First-principles data

Within DFT-HSE06, a substitutional C impurity at the O site (CO) in monazite-type bismuth phosphate (crystallographic site 4e, x/a = 0.35, y/b = 0.6, z/c = 0.04) (remark: further charges may be stable) is found to have a transition level above valence band (+4/0) of 2.71 eV, a transition level below conduction band (+4/0) of 2.62 eV, a transition level above valence band (0/-2) of 2.84 eV and a transition level below conduction band (0/-2) of 2.49 eV.